At the DFT (LDA) level, a sheet of Ta3CrTe8 (remark: not the ground state) shows a ΔE_f of -0.21 eV/atom.

At the PBE+D2 level, the (100) surface of InAl6 (C2/m) (14.2 Å film) shows an E_vac − E_F of 3.99 eV.

At the DFT-PBE level, V_Sn⁰ in SnSiO4 (Cmmm) (vs. pure elements, 24 atoms/cell) (remark: doubtful: it includes the strain energy of another functional's geometry) shows an E_form of 7.82 eV.

At the DFT-PBE level, As_Si (next to 3 C and 1 Si) in Ge3Si3C2 (R3m) (1/12 substitution) shows a near-Fermi-level density of states (DOS, window half-width ≈ 0.4 eV) of 0.132 states/eV per atom.

At the DFT-PBEsol level, Sn substituting for Si in orthorhombic Ba2SiO4 (Pnma) (1 in 4) shows a lattice parameter a of 7.544 Å, a lattice parameter b of 5.888 Å, a unit cell dimension c of 10.36 Å, an avg. dopant–NN distance (4 neighbors) of 1.946 Å and a ΔV_atom/V_atom of 5.181 %.

At the DFT (r2SCAN) level, the (110) surface of SiO2 (C2221) (4.4 Å film) shows an electron affinity of 2.36 eV. Experiment gives SiO2 (phase not stated) an electron affinity of 0.9 eV.

At the PW91 level, the (100) surface of HfTiN (Pmn21) (4.7 Å film) shows a specific surface energy of 2.46 J/m2.

At the DFT (r2SCAN) level, half-Heusler ScPdSb (F-43m) shows a directional harmonic mean hole mass ⟨1/m_h*⟩⁻¹ of 0.265 m₀, a G_VRH of 50.65 GPa, a Hill Young's modulus E_H of 131.5 GPa, an elastic stiffness constant C11 of 160.7 GPa, an elastic stiffness constant C12 of 82.60 GPa and an elastic stiffness constant C44 of 60.28 GPa.